Relaxed structures from a DFT study of the Ti vacancy on Si/Ti-terminated C54 TiSi2(100)

They can include metastable forms and reference structures, such as a clean host or a free molecule. Learned potentials proposed many of the starting structures, and made any amorphous part.

A slab (Si96Ti47), relaxed in r2SCAN with the first 54 atoms held:
143
Lattice="11.4295 -11.8382 0 6.3389 11.8382 0 0 0 23" pbc="T T F"
Ti 11.534 -8.879 6.5
Si 9.605 -6.881 6.5
Si 7.747 -4.957 6.5
Si 13.67 -4.957 6.5
Ti 5.819 -2.96 6.5
Ti 11.742 -2.96 6.5
Si 3.89 -0.962 6.5
Si 9.813 -0.962 6.5
Si 15.735 -0.962 6.5
Si 2.033 0.962 6.5
Si 7.956 0.962 6.5
Si 13.878 0.962 6.5
Ti 6.027 2.96 6.5
Ti 11.95 2.96 6.5
Si 4.098 4.957 6.5
Si 10.021 4.957 6.5
Si 8.164 6.881 6.5
Ti 6.235 8.879 6.5
Si 9.501 -9.84 7.695
Si 7.643 -7.917 7.695
Ti 5.715 -5.919 7.695
Ti 11.637 -5.919 7.695
Si 3.786 -3.921 7.695
Si 9.709 -3.921 7.695
Si 15.631 -3.921 7.695
Si 1.929 -1.998 7.695
Si 7.851 -1.998 7.695
Si 13.774 -1.998 7.695
Ti 0 0 7.695
Ti 5.923 0 7.695
Ti 11.845 0 7.695
Si 3.994 1.998 7.695
Si 9.917 1.998 7.695
Si 2.137 3.921 7.695
Si 8.06 3.921 7.695
Ti 6.131 5.919 7.695
Si 12.462 -9.84 8.889
Si 10.605 -7.917 8.889
Ti 8.676 -5.919 8.889
Si 6.747 -3.921 8.889
Si 12.67 -3.921 8.889
Si 4.89 -1.998 8.889
Si 10.813 -1.998 8.889
Ti 2.961 0 8.889
Ti 8.884 0 8.889
Ti 14.807 0 8.889
Si 6.955 1.998 8.889
Si 12.878 1.998 8.889
Si 5.098 3.921 8.889
Si 11.021 3.921 8.889
Ti 3.169 5.919 8.889
Ti 9.092 5.919 8.889
Si 7.163 7.917 8.889
Si 5.306 9.84 8.889
Si 10.522 -10.892 10.039
Si 12.545 -6.872 10.046
Si 6.83 -0.974 10.029
Si 4.798 -4.951 10.062
Si 10.715 -4.933 10.062
Ti 2.871 -2.965 10.076
Ti 8.769 -2.952 10.063
Ti 14.698 -2.961 10.065
Si 12.752 -0.98 10.063
Si 4.996 0.98 10.092
Si 10.942 0.977 10.063
Ti 14.917 2.946 10.07
Ti 3.059 2.978 10.113
Ti 8.995 2.973 10.069
Si 12.977 4.92 10.072
Si 7.04 4.966 10.059
Si 5.219 6.912 10.056
Si 7.266 10.854 10.062
Ti 11.542 -8.898 11.219
Ti 5.814 -2.944 11.247
Si 7.913 0.913 11.246
Si 9.635 -6.865 11.289
Si 7.707 -4.969 11.295
Si 13.628 -4.984 11.285
Si 3.877 -0.94 11.309
Si 9.802 -0.938 11.274
Si 15.766 -0.942 11.276
Si 13.889 0.931 11.275
Si 2.029 0.97 11.283
Ti 5.997 2.985 11.337
Si 4.112 5.014 11.262
Si 10.099 4.992 11.312
Si 8.171 6.876 11.288
Ti 6.258 8.873 11.332
Ti 11.71 -2.953 11.355
Ti 11.99 2.938 11.37
Si 9.751 2.011 12.348
Si 13.461 -7.758 12.383
Si 9.585 -3.907 12.445
Si 15.542 -3.88 12.395
Si 7.841 -1.951 12.44
Si 13.852 -2.001 12.406
Si 15.866 1.934 12.412
Si 8.169 3.931 12.368
Si 7.752 -7.943 12.479
Si 1.98 -1.973 12.476
Ti 0.032 -0.011 12.458
Ti 11.853 -0.002 12.517
Si 4.059 1.902 12.514
Ti 6.131 5.946 12.508
Si 10.142 7.895 12.499
Ti 5.754 -5.914 12.605
Ti 11.598 -5.892 12.561
Ti 5.901 -0.072 12.552
Si 4.687 3.959 13.544
Ti 2.797 0.091 13.636
Si 7.084 1.871 13.603
Ti 8.677 -5.93 13.686
Ti 14.602 -5.847 13.67
Si 10.573 -1.937 13.704
Ti 8.915 0.041 13.669
Ti 14.835 -0.049 13.681
Si 13.198 1.917 13.719
Ti 8.983 5.879 13.706
Si 7.382 7.917 13.69
Si 11.59 -9.124 13.807
Si 12.729 -3.996 13.798
Si 16.702 -1.913 13.773
Si 5.767 -2.855 13.88
Si 10.926 4.364 14.343
Si 10.943 1.642 14.376
Si 6.873 4.283 14.405
Si 12.78 -1.433 14.536
Si 5.199 7.392 14.51
Ti 8.977 -8.924 14.704
Si 10.563 -4.531 14.698
Ti 8.475 -3.005 14.707
Ti 3.061 -2.788 14.734
Si 12.902 -7.304 14.815
Ti 14.711 -2.937 14.821
Si 4.752 -0.868 14.849
Ti 8.941 2.968 14.765
Si 13.204 4.481 14.776
Si 7.223 10.755 14.841
Si 10.632 -6.992 14.933
Si 17.026 0.737 14.907
Si 7.001 -0.891 14.972
Si 10.87 6.935 14.963
Si 6.805 -4.876 15.053

A slab (Si96Ti47), relaxed in r2SCAN with the first 54 atoms held:
143
Lattice="11.4295 -11.8382 0 6.3389 11.8382 0 0 0 23" pbc="T T F"
Ti 11.534 -8.879 6.5
Si 9.605 -6.881 6.5
Si 7.747 -4.957 6.5
Si 13.67 -4.957 6.5
Ti 5.819 -2.96 6.5
Ti 11.742 -2.96 6.5
Si 3.89 -0.962 6.5
Si 9.813 -0.962 6.5
Si 15.735 -0.962 6.5
Si 2.033 0.962 6.5
Si 7.956 0.962 6.5
Si 13.878 0.962 6.5
Ti 6.027 2.96 6.5
Ti 11.95 2.96 6.5
Si 4.098 4.957 6.5
Si 10.021 4.957 6.5
Si 8.164 6.881 6.5
Ti 6.235 8.879 6.5
Si 9.501 -9.84 7.695
Si 7.643 -7.917 7.695
Ti 5.715 -5.919 7.695
Ti 11.637 -5.919 7.695
Si 3.786 -3.921 7.695
Si 9.709 -3.921 7.695
Si 15.631 -3.921 7.695
Si 1.929 -1.998 7.695
Si 7.851 -1.998 7.695
Si 13.774 -1.998 7.695
Ti 0 0 7.695
Ti 5.923 0 7.695
Ti 11.845 0 7.695
Si 3.994 1.998 7.695
Si 9.917 1.998 7.695
Si 2.137 3.921 7.695
Si 8.06 3.921 7.695
Ti 6.131 5.919 7.695
Si 12.462 -9.84 8.889
Si 10.605 -7.917 8.889
Ti 8.676 -5.919 8.889
Si 6.747 -3.921 8.889
Si 12.67 -3.921 8.889
Si 4.89 -1.998 8.889
Si 10.813 -1.998 8.889
Ti 2.961 0 8.889
Ti 8.884 0 8.889
Ti 14.807 0 8.889
Si 6.955 1.998 8.889
Si 12.878 1.998 8.889
Si 5.098 3.921 8.889
Si 11.021 3.921 8.889
Ti 3.169 5.919 8.889
Ti 9.092 5.919 8.889
Si 7.163 7.917 8.889
Si 5.306 9.84 8.889
Si 12.528 -6.892 10.014
Si 6.831 -0.994 10.047
Si 5.213 6.943 10.043
Si 10.519 -10.849 10.069
Ti 8.569 -8.874 10.083
Si 4.801 -4.947 10.062
Si 10.72 -4.947 10.056
Ti 2.85 -2.953 10.073
Ti 8.778 -2.969 10.07
Ti 14.703 -2.953 10.072
Si 12.756 -0.965 10.061
Si 5.02 0.964 10.089
Si 10.931 0.967 10.064
Ti 3.085 2.948 10.097
Ti 8.989 2.969 10.07
Si 12.97 4.93 10.07
Si 7.04 4.957 10.056
Si 7.251 10.869 10.068
Si 13.645 -4.998 11.243
Si 7.943 0.911 11.248
Si 4.209 4.998 11.197
Si 9.601 -6.865 11.284
Si 7.71 -4.985 11.292
Ti 5.826 -2.972 11.317
Ti 11.736 -2.964 11.314
Si 3.881 -0.944 11.274
Si 9.794 -0.945 11.284
Si 15.742 -0.928 11.293
Si 2.04 0.973 11.324
Si 13.886 0.954 11.281
Ti 11.956 2.937 11.314
Ti 6.024 2.965 11.338
Si 10.079 4.981 11.305
Si 8.131 6.888 11.269
Ti 6.225 8.883 11.345
Ti 11.55 -8.86 11.35
Si 13.645 -7.683 12.157
Si 7.659 -7.923 12.449
Si 9.635 -3.913 12.414
Si 15.467 -3.904 12.402
Si 13.834 -1.979 12.419
Ti 0.003 0.007 12.449
Si 9.734 2.04 12.404
Si 8.152 3.966 12.375
Si 9.538 -9.842 12.514
Ti 11.606 -5.876 12.496
Si 1.917 -1.977 12.486
Si 7.864 -2.014 12.478
Ti 5.939 -0.017 12.539
Ti 11.843 0.011 12.509
Si 4.05 1.908 12.52
Ti 6.128 5.973 12.512
Si 10.078 7.864 12.46
Ti 12.063 5.876 12.596
Si 4.85 -2.091 13.498
Ti 3.007 -0.061 13.648
Si 7.134 1.954 13.589
Si 4.729 3.985 13.562
Si 10.436 -7.8 13.683
Ti 8.654 -5.899 13.668
Ti 14.525 -5.902 13.702
Si 12.775 -3.942 13.677
Si 10.669 -1.939 13.674
Ti 8.859 -0.012 13.682
Ti 14.76 0.025 13.656
Si 13.047 1.981 13.709
Ti 8.991 5.914 13.693
Si 7.353 7.904 13.724
Si 6.768 -3.983 13.782
Si 1.198 1.695 13.954
Si 16.719 -1.617 14.076
Si 12.724 -7.767 14.316
Si 10.859 1.553 14.428
Si 6.904 4.365 14.438
Si 5.156 7.458 14.464
Si 10.623 -4.562 14.583
Si 12.798 -1.324 14.586
Si 13.148 4.503 14.734
Si 4.631 -4.67 14.806
Ti 8.752 -2.963 14.826
Ti 14.697 -2.889 14.8
Ti 2.898 -2.772 14.828
Ti 9.002 3.078 14.768
Ti 8.691 -8.992 14.866
Si 6.926 -1.277 14.868
Si 16.86 0.885 14.886
Si 10.893 4.747 14.922
Si 0.954 -0.753 14.956
Si 4.827 -0.517 15.264
